Formula; Symmetry; Case; Theory; Result
Zr₂(CN₂)N₂; P-3m1; -; r2SCAN+rVV10; net magnetic moment 0.00 μB per atom
BaLa2O4; Pnma; (101) surface; r2SCAN+rVV10; surface energy 1.06 J/m²